{"formula": "MgPt8", "sg": "I4/mmm", "xc": "DFT (PBEsol)", "near-Fermi-level density of states (DOS, window half-width ≈ 0.4 eV) [states/eV per atom]": 1.008}
{"formula": "MnSn", "sg": "P6/mmm", "case": "(10-10) surface plane, t_film = 16.9 Å", "xc": "DFT (r2SCAN)", "net spin moment [μB per atom]": 1.51}
{"formula": "LaCo2SiP", "sg": "I4mm", "case": "neutral P vacancy, 25-atom cell", "xc": "HSE03", "net μ_spin per cell [μB]": 11.81, "maximum site-projected spin moment [μB]": 1.578}
{"formula": "VO2", "sg": "Cmcm", "case": "(110) surface, 14.0 Å film", "xc": "DFT (r2SCAN)", "⟨d_NN⟩ [Å]": 1.736, "extent of the slab's atomic coordinates along the surface normal [Å]": 12.31, "smallest interatomic separation [Å]": 1.656}
{"formula": "Hf2Pt2GaBi", "sg": "I-42d", "case": "(110) surface plane, t_film = 6.7 Å", "xc": "MS1", "calculated bandgap energy [eV]": 0.00}
{"formula": "NbMn2S6", "sg": "C2/m", "case": "sheet, 2 layers", "xc": "HSE06+D3(BJ)", "maximum site-projected spin moment [μB]": 3.470}
{"formula": "RaPdO2", "sg": "Cmcm", "case": "neutral Pd vacancy, 32-atom cell", "xc": "DFT (r2SCAN)", "average outward displacement of the defect's nearest neighbors [Å]": 0.385, "greatest distance moved by any host atom [Å]": 0.430}
{"formula": "BaSn2Ge2", "sg": "I4/mmm", "case": "(100) surface plane, t_film = 4.9 Å", "xc": "HSEsol", "near-Fermi-level density of states (DOS, window half-width ≈ 0.2 eV) [states/eV per atom]": 0.429}